DFT results

1. Zn₈NbZr₂Hf [Cm, No. 8], Zn_Zr⁰ center (next to 1 Hf, 12 Zn and 3 Zr), 36-atom supercell: r2SCAN electronic density of states near the Fermi level (within about 0.4 eV) 0.735 states/eV per atom
2. Sn₂Fe₃Ge [P6/mmm, No. 191], As_Ge center, 1 out of 6: r2SCAN (remark: not the ground state) electronic density of states near the Fermi level (within about 0.4 eV) 0.519 states/eV per atom, spin polarization around the Fermi energy -11.29 %, total spin magnetic moment of the cell 44.27 μ_B, maximum spin magnetic moment on a single atom 2.638 μ_B
3. Pt2Cu4Al9 [R3]: PBEsol electronic density of states near the Fermi level (within about 0.4 eV) 0.234 states/eV per atom
4. TiMo5IrAg [Pmm2]: MS0 electronic density of states near the Fermi level (within about 0.4 eV) 0.932 states/eV per atom